At the BEEF-vdW level, La3PuBr12 (P-6) shows a net spin moment of 0.31 μB per atom. According to LDA, Cd$_{2}$Au$_{6}$Mn (#12) (remark: not the ground state) has a net spin moment of 0.46 μB per atom. At the PBEsol level, a thin film exposing the (110) face of Ni$_{2}$PdFe$_{2}$Mn (roughly 7 Å in thickness, outermost Mn sites occupied by Re) shows a net spin moment of 1.20 μB per atom. According to LDA, the (100) facet of CuIrSr$_{2}$O$_{6}$ (#87) (film thickness 5.3 Å) (remark: not the ground state) has a net spin moment of 0.00 μB per atom. At the r2SCAN level, a thin film exposing the (100) face of PtCo$_{2}$Fe (thickness t ≈ 7 Å) shows a net spin moment of 1.81 μB per atom. At the PBEsol level, a thin film exposing the (0001) face of CoRu$_{4}$ (~11 Å slab cut parallel to {111} of the cubic parent structure, with Fe occupying the outermost Ru sites) (remark: doubtful) shows a net spin moment of 1.18 μB per atom. According to PBEsol, Al$_{4}$Co$_{2}$Ru$_{3}$Ta (#38) has a net spin moment of 0.01 μB per atom. At the HSE06 level, the (100) facet of Pt$_{2}$CoHf (#139) (film thickness 5.8 Å) shows a net spin moment of 0.33 μB per atom.